Simulation summary

layer of atomic H on the stepped Ir(211) surface, 9.6 H atoms per nm²; BEEF-vdW on rescaled rev-vdW-DF2 geometries (remark: the same calculation in rev-vdW-DF2 missed its lab check on pure metals); mean adsorption energy per H atom (H taken from gaseous ½ H2, negative if exothermic) -0.45 eV
a layer of atomic H on the stepped Mo(321) surface, 10.8 H atoms/nm²; RPBE on rescaled rev-vdW-DF2 geometries (remark: the same calculation in rev-vdW-DF2 missed its lab check on pure metals); mean adsorption energy per H atom (H taken from gaseous ½ H2, negative if exothermic) -0.61 eV